Calculations on MgAl2O4 spinel (uniaxial strain ∥ [111]: +1.5%) with DSH (remark: doubtful: the k-mesh, or the interpolation on it, may be too coarse) yield an E_onset (α = 10 μm⁻¹) of 9.058 eV. With SevenNet-l3i5 (machine-learned potential), we obtain for the Nb-Co-Al compound NbCo4Al3 (I4/mmm) an elastic modulus C44 of 91.63 GPa, a VRH Poisson's ratio of 0.358, a polycrystalline longitudinal sound velocity of 6.316 km/s, a polycrystalline shear wave velocity of 2.970 km/s and an elastic Debye temperature θD of 428.8 K. Calculations on BeAg2SnSe4 (I-42m) with r2SCAN yield an enthalpy of formation of -0.41 eV/atom. Calculations on Sc2GeSe4 (C2/m) with HLE16 (remark: doubtful) yield an electron effective mass m* of 1.09 m₀. With HSE06+D3, we obtain for CSe2 (P42/mnm) (P = 3 GPa) an a of 5.095 Å, a unit-cell parameter c of 5.723 Å, a ρ_calc of 3.798 g cm⁻³, a nearest-neighbor distance averaged over all atoms of 1.680 Å, a shortest center-to-vertex distance in the Se coordination polyhedron of 1.680 Å and a largest Se–ligand distance in the first coordination shell of 1.680 Å. Calculations on the strontium magnesium iridium silicide SrMg2Ir4Si4 (I-42m) (uniaxial strain ∥ [100]: -2%) with vdW-DF-cx yield a computed electronic band gap of 0.00 eV. With PET-MAD-S 1.6 (machine-learned potential), we obtain for CaLaLiSSe2 (Cmcm) a lowest optical-branch frequency at the BZ center (negative for an imaginary mode) of 55.04 cm⁻¹. Calculations on the barium tantalum niobium oxide Ba2TaNbO7 (Amm2) with HSE06 yield a computed electronic band gap of 4.05 eV. With PBEsol, we obtain for GeSi5 (P-3m1) (+2% uniaxial strain along [0001]) (remark: without LO-TO splitting) a maximum zone-center phonon frequency (no LO-TO splitting) of 497 cm⁻¹. Calculations on SbCl5 (P63/mmc) (P = 1 GPa) with rev-vdW-DF2 yield an electron effective mass m* of 0.32 m₀. Calculations on the Zr-Pd-Mn-Al compound Zr2PdMn3Al2 (P3m1) with HSEsol yield an electronic DOS in a window of about ±0.2 eV centered on the Fermi energy of 0.326 states/eV per atom, a DOS spin polarization near EF of 0.16 % and a largest single-site spin moment (m_max) of 4.256 μ_B. With PBEsol, we obtain for Cu6CAs2 (P-31m) (P = 10 GPa) an a of 4.578 Å, a unit-cell parameter c of 6.106 Å, a ρ_calc of 8.138 g cm⁻³, a nearest-neighbor distance averaged over all atoms of 2.045 Å and a mean distance between the Cu site and its first-shell neighbors of 1.915 Å. With r2SCAN, we obtain for the Cu-Ni compound Cu4Ni (I4/mmm) a ρ_calc of 9.283 g cm⁻³, a nearest-neighbor distance averaged over all atoms of 2.493 Å, an a of 2.513 Å, a unit-cell parameter c of 17.73 Å and a ⟨dNN⟩ (Cu site, 12-fold coordination) of 2.516 Å. With SevenNet-l3i5+D3(BJ) (machine-learned potential), we obtain for the titanium indium nitride Ti3InN (Pm-3m) (uniaxial strain ∥ [001]: -1.6%) a volume per atom of 14.3 Å³ per atom. With r2SCAN-L, we obtain for the magnesium lead oxide Mg6PbO8 (Fm-3m) a computed smallest direct gap of 2.567 eV. With HSE06, we obtain for the barium titanium oxide BaTiO3 (Amm2) a computed smallest direct gap of 4.377 eV. In the lab, BaTiO3 (P4mm) shows a smallest direct gap of 3.05 eV (298 K, optical absorption). With HSE06, we obtain for SiO2 (Ama2) (at 16 GPa) a computed electronic band gap of 8.35 eV. Measurements on SiO2 (quartz, P3121) at ambient pressure find a band gap of 9.0 eV (approximate). Calculations on Pt2Cu3Al5 (P4/mmm) (+3.6% uniaxial strain along [110], other dimensions held) with r2SCAN yield an electronic DOS in a window of about ±0.2 eV centered on the Fermi energy of 0.266 states/eV per atom, a strain energy of 9.487 meV atom⁻¹ and a σ (uniaxial, tension positive) of 6.501 GPa. With r2SCAN, we obtain for Ti6Ga2O (Fm-3m) a compression modulus of 146 GPa. Calculations on the yttrium rhodium gallium germanide YRh2GaGe (P4/nmm) with PBEsol yield an electronic DOS in a window of about ±0.2 eV centered on the Fermi energy of 0.613 states/eV per atom, a GH of 39.29 GPa, an E_Hill of 108.4 GPa, an elastic modulus C11 of 186.0 GPa, an elastic modulus C12 of 129.4 GPa and an elastic modulus C13 of 132.1 GPa. With HISS, we obtain for the hafnium vanadium nitride Hf3V4N7 (C2/m) a computed electronic band gap of 0.00 eV. Calculations on stannite-type CuMn2InSe4 (uniaxial strain ∥ [110]: -1%) with PBEsol yield an electron effective mass m* of 0.27 m₀. Calculations on the cesium lithium bismuth iodide Cs2LiBiI6 (Fm-3m) with r2SCAN yield an enthalpy of formation of -1.36 eV/atom. With r2SCAN+rVV10, we obtain for the lead nickel bromide PbNi2Br6 (P-31m) a magnetization M of 0.44 μ_B/atom.